Calculated properties

* the gas-phase protolysis MoF6 + HBr → MoBrF5 + HF: r2SCAN-D4//ωB97X-D3(BJ) (remark: the same calculation in ωB97M-V missed its lab check on transition metals' reaction enthalpies) enthalpy change of the reaction at 298 K 30.8 kJ mol⁻¹
* gas-phase protolysis Sc(Me-amd)Cp2 + HCl → Sc(Me-amd)CpCl + CpH, Me-amd: N,N'-dimethylacetamidinate: PW6B95-D3(BJ)//ωB97X-D3(BJ) (remark: the same calculation in ωB97M-V missed its lab check on transition metals' reaction enthalpies) enthalpy change of the reaction at 298 K -22.5 kJ mol⁻¹
* Rh(CH₂CHCH₂)(CO) + N₂H₄ → Rh(CH₂CHCH₂)(NH₂)₂(CO) (gas phase, oxidative addition): PBE0-D3(BJ)//ωB97X-D3(BJ) (remark: the same calculation in ωB97M-V missed its lab check on transition metals' reaction enthalpies; a species has a lower, rearranged form) enthalpy change of the reaction at 298 K -99.8 kJ mol⁻¹
* the gas-phase abstraction Al(CH3)2Cl + Br → Al(CH2)(CH3)Cl + HBr: PBE0-D3(BJ)//ωB97X-D3(BJ) enthalpy change of the reaction at 298 K 44.8 kJ mol⁻¹
* gas-phase abstraction pathway from RhH(CO)₄ + Br to Rh(CO)₄ + HBr: CCSD(T)//ωB97X-D3(BJ) (remark: the same calculation in ωB97M-V missed its lab check on transition metals' reaction enthalpies) enthalpy change of the reaction at 298 K -72.7 kJ mol⁻¹
* exchange reaction PtF₆(g) + AlI₃(g) → PtF₅I(g) + AlFI₂(g): PW6B95-D3(BJ)//ωB97X-D3(BJ) (remark: not checked against measurements; strong spin-orbit coupling is left out) enthalpy change of the reaction at 298 K -227.1 kJ mol⁻¹
* gas-phase reaction between SiCl(CH₃)₃ and SiF₂ yielding the insertion product CH₃SiCl(CH₃)SiF₂CH₃: PBE0-D3(BJ)//ωB97X-D3(BJ) enthalpy change of the reaction at 298 K -143.5 kJ mol⁻¹
* the gas-phase ligand exchange ReF6 + TiCl4 → ReClF5 + TiCl3F: CCSD(T)//ωB97X-D3(BJ) (remark: not checked against measurements; strong spin-orbit coupling is left out) enthalpy change of the reaction at 298 K -13.7 kJ mol⁻¹
* Ru(CH₂CHCH₂)₂ + CH₄ → RuH(CH₂CHCH₂)₂(CH₃) (gas phase, oxidative addition): PW6B95-D3(BJ)//ωB97X-D3(BJ) (remark: the same calculation in ωB97M-V missed its lab check on transition metals' reaction enthalpies; a species has a lower, rearranged form) enthalpy change of the reaction at 298 K 4.9 kJ mol⁻¹
* protolytic elimination of HCl from GeCl₄ + (CH₃)₃CNH₂ to form GeCl₃NHC(CH₃)₃ in the gas phase: CCSD(T)//ωB97X-D3(BJ) enthalpy change of the reaction at 298 K 22.2 kJ mol⁻¹
* protolytic elimination of CH₃OH from Si(OCH₃)₄ + HCl to form SiCl(OCH₃)₃ in the gas phase: CCSD(T)//ωB97X-D3(BJ) enthalpy change of the reaction at 298 K 14.6 kJ mol⁻¹
* protolytic elimination of C₂H₆ from Ga(C₂H₅)₂Cl + HCl to form Ga(C₂H₅)Cl₂ in the gas phase: PW6B95-D3(BJ)//ωB97X-D3(BJ) enthalpy change of the reaction at 298 K -134.6 kJ mol⁻¹